Computed values

With MS-B86bl, we obtain for BaIrSnGe (space group P4/nmm) a D(E) averaged from about 0.2 eV below to about 0.2 eV above E_F of 0.375 states/eV per atom.
Calculations on selenium incorporated on the chlorine sublattice (6-fold site) in tetragonal Cl2CsLi (space group P4/nmm) (1 in every 16 substituted) with PBEsol+D3(BJ) yield a total spin magnetic moment of the cell of 1 μ_B and a maximum local spin moment of 0.881 μ_B.
Calculations on phosphorus incorporated on the sulfur sublattice (6-fold site) in monoclinic AgBi2FS3 (space group P21/m) (1 in every 12 substituted) with HSE yield a calculated largest spacing between adjacent energy levels near the Fermi level of 0.944 eV and a calculated HOMO-LUMO gap of 0.000 eV.
Calculations on orthorhombic C2NNa2P (space group Pmm2) with PET-OMat-S (machine-learned potential) (remark: doubtful: the cell and its end members may not have kept one structure) yield an enthalpy of mixing ΔH_mix from the Pmmn end members NaCN and NaCP of 70.15 meV/atom.
With GGA-PBEsol, we obtain for V2TaNb2C5 (space group C2/m) a D(E) averaged from about 0.2 eV below to about 0.2 eV above E_F of 0.379 states/eV per atom, a shear modulus (VRH average) of 211.1 GPa, a Young's modulus E in the Hill approximation of 514.5 GPa, a polycrystalline Poisson's ratio ν (Hill average) of 0.218, a longitudinal sound velocity v_l (polycrystalline) of 8.251 km s⁻¹ and a S-wave velocity of the polycrystalline material of 4.952 km s⁻¹.
Calculations on cubic C4Nb3Ta (space group Pm-3m) with LAK yield a D(E) averaged from about 0.4 eV below to about 0.4 eV above E_F of 0.336 states/eV per atom.
Calculations on the (010) surface of ScHfGe4 (space group Amm2) (3.8 Å film) with GGA-PBEsol yield a calculated band gap E_g of 0.00 eV.
With r²SCAN, we obtain for orthorhombic Co3FePd3 (space group Imm2) (remark: doubtful: it relaxed to a cell whose proportions differ from the given one's by over 8%) a volume per atom of 13.1 Å^3/atom.
Calculations on the (110) surface of cubic AlCo2Ru (space group Fm-3m) (slab thickness = 8.2 Å) with PBEsol+DMFT yield a largest paramagnetic-state d-shell local moment at long times of 1.014 μ_B, a highest instantaneous on-site magnetic moment of the d electrons of 1.620 μ_B and a quasiparticle mass enhancement of 2.622.
Calculations on rhombohedral IrOSc3 (space group R-3c) with GGA-PBEsol yield a formation energy per atom of -1.70 eV/atom.
With MS-B86bl, we obtain for the (010) surface of monoclinic Cd3Mg2S2Se3 (space group Cm) (slab thickness = 4.2 Å) a calculated band gap E_g of 2.90 eV.
Calculations on the (110) surface of tetragonal NiTi2 (space group I4/mmm) (slab thickness = 12.6 Å) with HSE yield a calculated band gap E_g of 0.00 eV.
Calculations on LaLuO3 (space group R-3) with HSE yield a cell parameter a of 5.899 Å, a unit-cell parameter c of 15.51 Å, a crystallographic density D_x of 7.713 g cm⁻³, a mean nearest-neighbour (NN) spacing of 2.248 Å and a minimum distance between any two atoms of 2.222 Å.
Calculations on tetragonal Ba5O8Pb3 (space group I4mm) with HSE06+D3 yield a calculated band gap E_g of 2.79 eV.
With r²SCAN, we obtain for the (001) surface of monoclinic AsF6K (space group C2/m) (slab thickness = 16.8 Å) an E_surf of 0.06 J/m².
With r²SCAN, we obtain for sulfur incorporated on the arsenic sublattice (next to 1 Al and 3 Ga) in trigonal Al5As3GaSb3 (space group P3m1) (1 in every 12 substituted) an energy of substitution of 0.27 eV.
Calculations on tetragonal OSZn2 (space group I-42d) with r²SCAN+rVV10 yield an orientationally averaged effective hole mass (harmonic average) of 0.550 m_0.
With LDA, we obtain for fluorite-type CoSi2 (space group Fm-3m) a D(E) averaged from about 0.4 eV below to about 0.4 eV above E_F of 0.310 states/eV per atom, a shear modulus (VRH average) of 84.92 GPa, a Young's modulus E in the Hill approximation of 223.4 GPa, a single-crystal elastic constant C11 of 285.5 GPa, a single-crystal elastic constant C12 of 160.0 GPa and a single-crystal elastic constant C44 of 104.0 GPa. Experimentally, it has a Young's modulus of 160 GPa, a C11 of 225 GPa (single crystal, 298 K, ultrasonic), a C12 of 138 GPa (single crystal, 298 K, ultrasonic) and a C44 of 84 GPa (single crystal, 298 K, ultrasonic).
With PET-OMAD-S+D3(BJ) (machine-learned potential), we obtain for Sb substituting for Bi in Ba2BiNbO6 (space group C2/m) (1 in 4) an energy of substitution of 0.06 eV.
Calculations on bromine incorporated on the tellurium sublattice in orthorhombic LiNaTe (space group Pnma) (1 in every 8 substituted) with LDA (remark: doubtful) yield a total spin magnetic moment of the cell of 0.001 μ_B and a maximum local spin moment of 0.000 μ_B.
With HLE17, we obtain for P substituting for C in a sheet of CoC4N2H4Cl2 (1 in 8) a total spin magnetic moment of the cell of 3 μ_B and a maximum local spin moment of 1.112 μ_B.
Calculations on a neutral Ta-on-Co antisite in a sheet of PdCo2Ta4Se12 (38-atom cell) with r²SCAN (remark: doubtful: the moment doesn't fit the electron count, so bands are partly filled on this k-mesh) yield a total spin magnetic moment of the cell of 0.667 μ_B and a maximum local spin moment of 0.236 μ_B.
Calculations on lead incorporated on the tin sublattice (site 2 of 5) in orthorhombic O8Sn7Zn (space group Amm2) (1 in every 14 substituted) with HSE06+D3(BJ) yield a calculated largest spacing between adjacent energy levels near the Fermi level of 1.245 eV and a calculated HOMO-LUMO gap of 1.245 eV.
With HSE, we obtain for a neutral vacancy on the chlorine sublattice in monoclinic Cl2IK (space group C2/c) (32-atom simulation cell) a calculated HOMO-LUMO gap of 1.984 eV, a total spin magnetic moment of the cell of 1 μ_B and a maximum local spin moment of 0.429 μ_B.